Crystal & Space group & Case & Method & Remark & Result & expt. \\
\hline
Fe$_{3}$Ni$_{2}$ & Immm & (001) face, 6.6 Å film & PBEsol & - & electronic DOS in a window of about ±0.2 eV centered on the Fermi energy 1.021 states/eV per atom; DOS spin polarization near E$_{F}$ -62.21 %; largest single-site spin moment (m$_{max}$) 2.599 Bohr magnetons & - \\
NdLaBr$_{4}$ & C2/m & 2D form, 1 layer & LDA & doubtful & electronic DOS in a window of about ±0.2 eV centered on the Fermi energy 1.975 states/eV per atom; DOS spin polarization near E$_{F}$ 82.31 % & - \\
FePd & R$\bar{3}$m & - & r2SCAN & - & electronic DOS in a window of about ±0.2 eV centered on the Fermi energy 0.851 states/eV per atom; average Fermi velocity 3.974 10⁵ m/s; DOS spin polarization near E$_{F}$ -68.37 %; largest single-site spin moment (m$_{max}$) 3.155 Bohr magnetons & FePd (P4/mmm): ordered moment = 2.9 μB (for Fe, neutron diffraction) \\
Ni$_{2}$InSb & Pmn2$_{1}$ & (100) face, 7.6 Å film & PBEsol & - & electronic DOS in a window of about ±0.2 eV centered on the Fermi energy 0.493 states/eV per atom & - \\